Simulation summary

Crystal & Space group & Case & Functional & Remark & Result & observed \\
\hline
Nb₄InC₂Se & P6̄m2, hexagonal & - & r²SCAN-L & - & DOS near E_F (about ±0.2 eV) 0.426 states/eV per atom & - \\
Ni5Al3 & Cmmm & +1% biaxial strain in the (100) plane & PET-OMat-S (machine-learned potential) & - & volume per atom 11.7 Å³/atom & - \\
CsKGe2F6 & Pm & - & PET-MAD-S 1.6 (machine-learned potential) & - & minimum optical phonon frequency ω_min at the Γ point (imaginary modes negative) 31.29 cm-1 & - \\
CuAl₅ & P6̄2m, hexagonal & - & PBEsol & - & ρλ product along [001] 5.325 10⁻¹⁶ Ω m² & - \\
MoW₂N₆ & C222, orthorhombic & - & r²SCAN+D3(BJ) & - & volume per atom 20.5 Å³/atom & - \\
Al₄PAs₃ & Pmm2, orthorhombic & - & GFN1-xTB (tight binding) & - & bulk modulus B 68 GPa & - \\
CaScAs & P4/nmm, tetragonal & - & LAK & - & volume per atom 24.0 Å³/atom & - \\
2H-WTe2 & P63/mmc & - & evGW0@r²SCAN & - & computed energy band gap 1.15 eV & WTe2 (1T', 6-layer polytype): band gap = 0.06 eV (quantum spin Hall monolayer on bilayer graphene/6H-SiC, ARPES) \\
MgScCu2 & P4/mmm & - & SCAN & doubtful: it includes the strain energy of another functional's geometry & heat of formation -0.25 eV/atom & - \\
CdHg₄S₂Se₃ & Imm2, orthorhombic & - & AM05 & doubtful: it includes the strain energy of another functional's geometry & heat of formation -0.26 eV/atom & - \\
Sn2GeSi7 & Imm2 & - & HISS & - & computed energy band gap 0.86 eV & - \\
InNbO₄ & Pnc2, orthorhombic & (001) in-plane biaxial strain of -2.4% & PBEsol & - & computed E_g^dir 3.510 eV & - \\
MgSc₂C & R3̄m, rhombohedral & in the MgSc₂O lattice & r2SCAN & - & ρλ perpendicular to the c-axis 13.88 10⁻¹⁶ Ω m²; ρλ product along [001] 102.8 10⁻¹⁶ Ω m² & - \\
V₂Ru & P4/mmm, tetragonal & - & PBEsol & - & minimum optical phonon frequency ω_min at the Γ point (imaginary modes negative) 100.4 cm-1 & - \\
BaAg₂GeSSe₃ & P1, triclinic & - & HSE06 & - & computed E_g^dir 1.427 eV & - \\
YZnPO & P4/nmm, tetragonal & - & HSE06 & doubtful: it includes the strain energy of another functional's geometry & heat of formation -2.00 eV/atom & - \\
Li₂Zn₃Al & R3̄m, rhombohedral & - & vdW-DF & - & DOS near E_F (about ±0.4 eV) 0.264 states/eV per atom & - \\
V₂MnRu₃ & P4/mmm, tetragonal & - & MGGAC & not the ground state & net magnetization 0.77 μ_B/atom & - \\
ScAuIn₅ & P4/mmm, tetragonal & - & HSE06 & - & volume per atom 23.5 Å³/atom & - \\
SrHg₂Ge₂ & I4/mmm, tetragonal & - & LAK & doubtful: it includes the strain energy of another functional's geometry & heat of formation 0.11 eV/atom & - \\
NaBaZr2O6 & P4/mmm & - & PBEsol & - & volume per atom 14.4 Å³/atom & - \\
Al₄SbPBi₂ & I4̄, tetragonal & - & r2SCAN & without LO-TO splitting & highest-frequency Γ mode without LO–TO splitting 385 cm-1 & - \\
Pb₅SiC₂ & R3m, rhombohedral & - & PBEsol & without LO-TO splitting & highest-frequency Γ mode without LO–TO splitting 500 cm-1 & - \\
ZrMo₂B₂ & I4/mmm, tetragonal & in the ZrV₂B₂ lattice & r2SCAN & - & ρλ product along [001] 11.44 10⁻¹⁶ Ω m² & - \\
WC-type HfS & P-6m2 & +1.2% biaxial strain in the (11-20) plane & r2SCAN & - & lattice parameter a 3.416 Å; c-axis lattice parameter 3.476 Å; calculated density 10.06 g/cm3; nearest-neighbor distance averaged over all atoms 2.617 Å; shortest Hf–X distance (X in the first shell) 2.617 Å; distance from hafnium to the furthest atom in its first coordination sphere 2.630 Å & unstrained HfS (hexagonal, P-6m2): a = 3.375, c = 3.435 Å \\
Ga₅P₃As₂ & Imm2, orthorhombic & - & r2SCAN & doubtful & electron band mass 0.32 m_e & - \\
WP₂ & C2/m, monoclinic & -3% strain applied along the [100] axis & PBEsol & - & DOS near E_F (about ±0.2 eV) 0.263 states/eV per atom; energy difference ΔE with respect to the unstrained lattice 17.52 meV/atom; uniaxial stress (+ tensile, − compressive) -13.19 GPa & - \\
ZrTaGa₄Al₆ & I4̄2m, tetragonal & - & PET-OMat-S (machine-learned potential) & - & heat of formation -0.20 eV/atom & - \\
TaW3 & Immm & +1% biaxial strain in the (001) plane & r²SCAN+SOC & - & computed energy band gap 0.00 eV & - \\
In₄AsPBi₂ & I4̄, tetragonal & - & r2SCAN & - & computed energy band gap 0.00 eV & - \\
La₄CuIn₃ & Pmm2, orthorhombic & +1% strain applied along the [010] axis & vdW-DF2 & - & DOS near E_F (about ±0.2 eV) 1.295 states/eV per atom & - \\
BaPbO₃ & Imma, orthorhombic & - & HSE06 & - & heat of formation -1.69 eV/atom & - \\